{"compound": "rutile HfO2", "system": "N_O center, 6.25% N substitution", "method": "PBEsol", "lattice constant a [Å]": 4.846, "lattice constant c [Å]": 3.215, "mean distance from the doped site to its 3 nearest neighbours [Å]": 2.133, "change in volume per atom [%]": 0.815}